Simulation summary

Crystal & Symmetry & Case & Functional & Result \\
\hline
Ga$_{3}$AlSbN$_{3}$ & Pm & - & MACE-MPA-0 (machine-learned potential) & formation energy -0.35 eV per atom \\
SrYAgTe$_{3}$ & Cmcm & - & DFT (r2SCAN) & computed smallest direct gap 1.379 eV \\
TiAuZn2 & P4/mmm & - & hybrid DFT (HSE06) & lowest optical phonon at the zone centre (negative if imaginary) 94.26 cm⁻¹ \\
MgCdS2 & R3m & +1% uniaxial strain along [0001], other dimensions held & DFT (r2SCAN) & mean distance to the nearest neighbour 2.481 Å; shortest distance from Mg to its first shell of neighbours 2.454 Å; longest distance from Mg to its first shell of neighbours 2.476 Å \\